In-Ga-Zn oxide (amorphous, 4:1:1 metal atomic ratio), In atom (neighbours O at 2.15, 2.18, 2.19, 2.23, 2.23 and 2.32 Å; nearest metal Zn at 3.15 Å; 3.06 Å from the defect) at interstitial H (charge 0; as H on metal; nearest metals Zn at 2.0 Å, In at 2.2 Å, Zn at 2.6 Å, In at 2.8 Å and In at 3.1 Å) / r2SCAN (remark: a learned potential made the glass; the structure isn't a minimum in HSE06; this form is never the stable one in HSE06) / s contribution to the local spin moment in the PAW sphere: -0.001 electrons / p-electron spin moment of the atom within its PAW sphere: -0.001 electrons / on-site d spin population (PAW sphere): 0.000 electrons
C96H54 model of a-C:H at 36 at% H, one HCl molecule, energetically preferred site in one glass model, centered 2.78 Å from the nearest atom of the unperturbed network, closest approach H–C at 2.22 Å / r2SCAN on r2SCAN+rVV10 geometries (remark: not checked against measurements; the glass is a bond-switching model; for the intact gas, which may also react with the glass) / ΔE_sol (free gas → dissolved state, negative if exothermic): -0.31 eV
Al(CH3)2F on the (111) surface of molybdenum / optB88-vdW//rev-vdW-DF2 (remark: the same calculation in rev-vdW-DF2 missed its lab check) / E_ads (negative if bound): -2.91 eV / ΔE_form (ref. Al(s), CH4(g), HF(g), H2(g)): -3.24 eV
SiF(CH3)2* dissociation into SiFCH3* and CH3* on W(110) / r2SCAN+rVV10//rev-vdW-DF2 (remark: not checked against measurements) / ΔEr (each adsorbed species calculated separately): -0.54 eV
hydroxylated α-cristobalite SiO2(101) with 4.9 single silanols per nm², reaction O-Hf(NEtMe)3* + H2O2 → O-Hf(NEtMe)2(OOH)* + HNEtMe (co-reactant's ligand exchange; following O-H* + Hf(NEtMe)4 → O-Hf(NEtMe)3* + HNEtMe; the grafted Hf is bonded to one O and one OH of the surface), 1.63 nm² slab cell / HSE06-D3(BJ)//r2SCAN+rVV10 (remark: r2SCAN+rVV10 missed its lab check on barriers; a barrierless path may exist) / Ea from the adsorbed state: 0.23 eV / transition-state energy relative to the separated reactants: -0.52 eV / activation energy of the reverse reaction starting from the adsorbed products: 0.64 eV / overall energy barrier including desorption (largest rise from any state to a later one): 0.61 eV
diamond-cubic Ge (Fd-3m), interstitial C, at the measured lattice, charge +1, C2v symmetry, local vibrational mode: the highest of 2, mainly a stretch of Ge-C / r2SCAN / harmonic isotope shift ν(¹³C) − ν(¹²C) for substitution of the defect C atom: -26.5 cm-1
gaseous ZnC9H21NO in the saturated vapor over solid Zn2(C7H16NO)2(Et)2 (C7H16NO has SMILES CN(C)CCC(C)(C)[O-]), molecular crystal, space group P21/c, Z = 2 in the primitive cell / PBE0-D4//rev-vdW-DF2 (remark: the same calculation in rev-vdW-DF2 missed its lab check on differences between like compounds; melting and decomposition are ignored; this method overstates metal-organics' vapor pressures, on average over tenfold) / mole fraction at the temperature giving a vapor pressure of 1 Torr: 6.8e-07
reaction Co(iPr-dad)2(g) + 2 SiHCl3(g) → CoSi(s) + SiCl4(g) + 4 CH3CHCH2(g) + 4 HCN(g) + 2 H2(g) + 2 HCl(g), iPr-dad: 1,4-diisopropyl-1,4-diazabutadiene / rev-vdW-DF2 (remark: this method missed its lab check, putting depositions too far uphill) / reaction energy without zero-point or thermal corrections: 8.43 eV / reaction free energy at 200 °C with each gas at 1 bar: -0.23 eV / reaction free energy at 300 °C with each gas at 1 bar: -1.80 eV / reaction free energy at 400 °C with each gas at 1 bar: -3.37 eV
CrB-type CaSi (Cmcm, orthorhombic), crystal structure from r2SCAN, cell edges c, a, b in order of increasing length / LAK + Boltzmann transport with a constant mean free path (remark: the same calculation in r2SCAN missed its lab check; the mean Hall coefficient's sign depends on the scattering that is assumed; so anisotropic that a polycrystal's value can lie far from the mean) / ordinary low-field Hall coefficient RH for B ∥ a at 295 K (negative for electrons): -15.8 ×10⁻¹⁰ m³/C / ordinary Hall coefficient for B ∥ b and ωcτ ≪ 1 at 295 K (RH < 0 for electrons): 9.27 ×10⁻¹⁰ m³/C / weak-field ordinary Hall constant at 295 K for a c-axis field (positive if hole-like): 0.087 ×10⁻¹⁰ m³/C / orientationally averaged weak-field ordinary Hall coefficient at 295 K: -2.15 ×10⁻¹⁰ m³/C
β-Si3N4(10-10) (NH2: 4.5 nm⁻², NH: 4.5 nm⁻²), etch step (*N)3Si(NH2) + HF(g) + NH3(g) → (*N)3SiF + NH3(g) + NH3(g) (HF replacing NH2, with NH3 as the proton's relay), periodic slab with a lateral area of 1.32 nm² / HSE06-D3(BJ)//r2SCAN+rVV10 with a CCSD(T) cluster correction (remark: not checked against measurements) / pre-reaction coadsorption energy of the two molecules (negative values indicate binding): -1.18 eV / E_rxn (non-interacting products minus non-interacting reactants): -0.92 eV / reaction energy before product desorption (relative to isolated reactants): -1.65 eV / product desorption energy (total for both gas molecules): 0.73 eV
near-interface oxygen vacancy in a-SiO2/a-InGaZnO4, mixed Ga/Zn coordination (1 Ga, 2 Zn), 2.2 Å inside a-InGaZnO4 from interface 2 / r2SCAN (remark: one site in one model; a metastable level in HSE06; the glass itself may hold the carrier; the same calculation in HSE06 missed its lab check) / +1/0 CTL referenced to the VBM of amorphous InGaZnO4: 1.17 eV
polar orthorhombic HfO2 with both Sn substitution (3.12% of cation sites) and uncompensated O-site vacancies (1.56% of O sites), stress-free, Hf31SnO63 SQS supercell, one configuration / LDA (remark: not checked against measurements) / VRH bulk modulus: 222 GPa / isotropic aggregate shear modulus, (GV + GR)/2: 114 GPa